compound  symmetry  case  functional  remark  E_f [eV]
orthorhombic ordered Sn₀.₁₂₅Ge₀.₂₅Si₀.₆₂₅  Pmm2  neutral germanium vacancy (site 1 of 2), 32-atom supercell, elemental reference states  PBEsol  -  1.74
monoclinic HfTi₂GeO₈  Pm  neutral oxygen vacancy (site 7 of 8), 24-atom supercell, elemental reference states  PBEsol  -  6.13
cubic CsCdCl₃  -  neutral cesium vacancy, 35-atom supercell, elemental reference states  PBEsol  -  5.49
Ru5Pt7  Cm  neutral Pt vacancy (site 4 of 7), 36-atom cell, Pt-rich  BEEF-vdW  doubtful: it includes the strain energy of another functional's geometry  1.22
monoclinic Ta₂W₃Mo₂  C2/m  neutral molybdenum antisite on the tantalum site, 28-atom supercell, elemental reference states  HSE06  doubtful: it includes the strain energy of another functional's geometry  0.28
orthorhombic CsMg₃CdAs₃  Pmm2  neutral magnesium antisite on the cadmium site, 32-atom supercell, elemental reference states  HSE06  doubtful: it includes the strain energy of another functional's geometry  -0.83
tetragonal Ti₂CrCN₂  I4mm  neutral chromium vacancy, 30-atom supercell, elemental reference states  r2SCAN+rVV10  not the ground state; doubtful: it includes the strain energy of another functional's geometry  2.08
rhombohedral SrHfP₂  R3m  neutral strontium vacancy, 28-atom supercell, elemental reference states  r2SCAN  -  3.75